Computed values

[r2SCAN meta-GGA] AgMn4O8 (#10): shear modulus μ = 57 GPa, Young modulus = 151 GPa